First-principles data

* Cu₃NaO₂(010) [Ibam]: DFT (r2SCAN) (remark: may be polar) surface energy σ 1.71 J/m²
* GeHfNi(331) [F4̄3m], NSP calculation: r2SCAN+rVV10 (remark: may be polar) surface energy σ 2.67 J/m²